First-principles data

At the HSE06 level, a Ba₂HfOS₃(010) slab (Immm) (5.0 Å slab) shows a mean nearest-neighbor separation of 2.505 Å, an extent of the slab's atomic coordinates along the surface normal of 3.603 Å and a minimum atomic pair distance r_min of 2.066 Å.

According to GGA-PBEsol, Mg₄Pt₃ (R3̄m) has a stiffness matrix element C33 of 148.3 GPa, a stiffness matrix element C44 of 36.58 GPa, a ν_H of 0.328, a v_L (polycrystal) of 4.034 km s⁻¹, a transverse elastic wave velocity in the polycrystal of 2.040 km s⁻¹ and a Debye temperature from elastic wave velocities of 263.5 K.

At the rVV10 level, a sheet of NpSe₃ (P2₁/m) (1 monolayer) shows a cleavage energy of 0.36 J/m2.

According to r²SCAN, a BaCo₂Ge₂(100) slab (I4/mmm) (4.0 Å slab) (remark: doubtful) has a work function φ of 4.39 eV.